{"formula": "Ge•(Si₂Ge) dangling bond near the relaxed Si0.25Ge0.75(001)/SiO2 boundary", "case": "0.9 Å into the Si0.25Ge0.75 from interface 1, total charge 0, reaction: Ge• + H2O → Ge-OH + H", "xc": "RPBE + transition-state theory with a kT/h prefactor", "remark": "one path at one site in one model; the released atom ends up bonded, not free; the products have a lower arrangement; not checked against measurements", "log10 of the zero-point-corrected reverse rate per second (at 125 °C)": 9.0, "log10 of the zero-point-corrected reverse rate per second (at 400 °C)": 10.8}